cubic VZn3 (space group Pm-3m) was studied in WC, where its lowest optical phonon at the zone centre (negative if imaginary) equals 181.4 cm⁻¹.

Within RPBE, rhombohedral BaPbF2I2 (space group R-3m) is found to have a lowest optical phonon at the zone centre (negative if imaginary) of -122.4 cm⁻¹.

Within MACE-MPA-0+D3(BJ) (machine-learned potential), CdI2-type SnSe2 (biaxial ε∥ = -0.5%, (0001) plane) is found to have a lowest optical phonon at the zone centre (negative if imaginary) of 117.3 cm⁻¹.

Within MACE-MPA-0 (machine-learned potential), monoclinic ThHf2O6 (space group C2/m) is found to have a lowest optical phonon at the zone centre (negative if imaginary) of 83.00 cm⁻¹.

Within PBEsol, an isolated sheet of NiO2 is found to have a lowest optical phonon at the zone centre (negative if imaginary) of 500.9 cm⁻¹.

CaZrO3 (space group P3m1) (-1% biaxial strain in the (0001) plane) was studied in SevenNet-l3i5+D3(BJ) (machine-learned potential), where its lowest optical phonon at the zone centre (negative if imaginary) equals 160.6 cm⁻¹.

cubic WNbCo4 (space group F-43m) was studied in MACE-MPA-0 (machine-learned potential), where its lowest optical phonon at the zone centre (negative if imaginary) equals 55.57 cm⁻¹.

NaO3Cl (space group P213) was studied in PBEsol, where its lowest optical phonon at the zone centre (negative if imaginary) equals 69.43 cm⁻¹, its mean electronic relative permittivity equals 2.428, its long-wavelength refractive index (mean over directions) equals 1.558 and its birefringence (extraordinary less ordinary index) equals 0.000. Measurements on it find an electronic permittivity of 2.26 (square of refractive index, labelled sodium D line) and a refractive index of 1.5151 (G0_3, at 589 nm).

Within MACE-MPA-0 (machine-learned potential), Ba3Ti2SnO9 (space group P4/mmm) is found to have a lowest optical phonon at the zone centre (negative if imaginary) of -259.5 cm⁻¹.

orthorhombic TiSi2O6 (space group C222) was studied in PBE, where its lowest optical phonon at the zone centre (negative if imaginary) equals -48.37 cm⁻¹ and its mean electronic relative permittivity equals 2.759.

Within BLYP, anatase-type ZrO2 is found to have a lowest optical phonon at the zone centre (negative if imaginary) of 135.8 cm⁻¹, a mean electronic relative permittivity of 4.383, a long-wavelength refractive index (mean over directions) of 2.094 and a birefringence (extraordinary less ordinary index) of -0.045. In experiments on ZrO2 (phase not stated), the electronic permittivity is 4.8 (refractive index squared), the refractive index is 2.13 and the size of the birefringence is 0.07.

Within PBE, trigonal SrAs2O6 (space group P-31m) (external pressure of 8 GPa) is found to have a lowest optical phonon at the zone centre (negative if imaginary) of 146.0 cm⁻¹.